Calculated properties

Ga3La (P6_3/mmc) / r²SCAN / Vzz(La) -2.25 ×10²¹ V/m² / La-site field-gradient asymmetry parameter 0.00 / absolute value of eQV_zz/h at the lanthanum nucleus 11.2 MHz / maximum lanthanum nuclear quadrupole resonance (NQR) frequency 2.40 MHz / Vzz(Ga) -1.39 ×10²¹ V/m² / Ga-site field-gradient asymmetry parameter 0.57
ZnCeN2 (R-3m) / r²SCAN / Vzz(N) 2.63 ×10²¹ V/m² / N-site field-gradient asymmetry parameter 0.00 / absolute value of eQV_zz/h at the nitrogen nucleus 1.30 MHz / maximum nitrogen nuclear quadrupole resonance (NQR) frequency 0.975 MHz
Ir5Co (Amm2) / r²SCAN / Vzz(Co) 1.06 ×10²¹ V/m² / Co-site field-gradient asymmetry parameter 0.49 / absolute value of eQV_zz/h at the cobalt nucleus 10.7 MHz / maximum cobalt nuclear quadrupole resonance (NQR) frequency 2.24 MHz
D022 Al3V (I4/mmm) / r²SCAN / Vzz(V) -4.37 ×10²¹ V/m² / V-site field-gradient asymmetry parameter 0.00 / absolute value of eQV_zz/h at the vanadium nucleus 5.49 MHz / maximum vanadium nuclear quadrupole resonance (NQR) frequency 1.18 MHz